DFT results

## ScAu5 (space group C2/m), (010) surface, 4.1 Å film
DFT-r2SCAN results
near-Fermi-level density of states (DOS, window half-width ≈ 0.2 eV): 0.494 states/eV per atom

## TiNiSi2, (100) slab, with a thickness of about 11 Å, orientation given in the ordered crystal's own axes
rev-vdW-DF2 results
near-Fermi-level density of states (DOS, window half-width ≈ 0.2 eV): 0.762 states/eV per atom

## Y2Sc2Ge2N (space group I4/mmm), (100) surface, 10.6 Å film
DFT-r2SCAN results
near-Fermi-level density of states (DOS, window half-width ≈ 0.2 eV): 0.468 states/eV per atom

## (100) Ag3Zn4Al4 surface (space group No. 2), film thickness 9.4 Å
DFT-PBEsol results
near-Fermi-level density of states (DOS, window half-width ≈ 0.2 eV): 0.334 states/eV per atom

## (110) VMoRu surface (space group No. 129), film thickness 8.5 Å
DFT-HSE06 results
near-Fermi-level density of states (DOS, window half-width ≈ 0.2 eV): 0.530 states/eV per atom

## (101) CaZn surface (space group No. 221), film thickness 10.2 Å
OFR2 results
near-Fermi-level density of states (DOS, window half-width ≈ 0.2 eV): 0.810 states/eV per atom

## NbW4Mo (space group No. 12)
DFT-PBEsol results
near-Fermi-level density of states (DOS, window half-width ≈ 0.2 eV): 0.410 states/eV per atom
Voigt–Reuss–Hill shear modulus: 142.7 GPa
E_VRH: 368.4 GPa
Poisson's ratio from the Hill-averaged bulk and shear moduli: 0.291
speed of sound (longitudinal, polycrystalline): 5.479 km s⁻¹
isotropic aggregate VS: 2.976 km s⁻¹

## (001) ordered LaHf0.5Zr0.5Pt surface (space group No. 72), film thickness 7.0 Å
DFT-r2SCAN results
near-Fermi-level density of states (DOS, window half-width ≈ 0.2 eV): 1.159 states/eV per atom

## Ti4VGe3 (space group I4/mcm), (101) surface, 4.4 Å film
DFT-r2SCAN results
near-Fermi-level density of states (DOS, window half-width ≈ 0.2 eV): 1.105 states/eV per atom

## (110) IrPtGe4 surface (space group No. 141), film thickness 4.2 Å
DFT-HSE06 results
near-Fermi-level density of states (DOS, window half-width ≈ 0.2 eV): 0.369 states/eV per atom

## LaYRuCu, (110) slab, roughly 7 angstroms thick
WC results
near-Fermi-level density of states (DOS, window half-width ≈ 0.2 eV): 0.702 states/eV per atom

## Sr5Ca2 (space group C2/c), (001) surface, 10.6 Å film
DFT-r2SCAN results
near-Fermi-level density of states (DOS, window half-width ≈ 0.2 eV): 1.392 states/eV per atom